Simulation summary

Calculations on a C atom (in C5H7O2, which has no bond to the surface; bonded to 3 H and C; one of 2 alike) of reacted acetylacetone (enol) (split into C5H7O2 (with no bond to the surface) and H (on N)) on GaN(10-10) with coadsorbed NH2 and H, one on each first-layer Ga and N atom, respectively (adsorption density 1.01 nm⁻²) with HSE06 ΔSCF on r²SCAN+rVV10 geometries (remark: not checked against measurements; other products may be lower) yield a carbon 1s core-level shift relative to C bonded to 3 H and C in acetylacetone vapour, averaged over 2 such atoms of -1.68 eV.

Calculations on the reaction NiCp(NO)* → Ni(Cp)* + NO* on Al/Ni-terminated NiAl(110) precovered with 2.1 CH3CH(CH2)CH3 per nm² (0.94 nm² cell) with harmonic transition-state theory on RPBE//rev-vdW-DF2 (remark: may be too fast, as any rise to the separated fragments isn't counted) yield a log10 of the forward rate constant in s⁻¹ at 200 °C of 5.8, a log10 of the forward rate constant in s⁻¹ at 300 °C of 7.1, a log10 of the forward rate constant in s⁻¹ at 400 °C of 8.0 and a log10 of the reactive uptake coefficient at 300 °C, excluding site blocking by the layer of -8.8.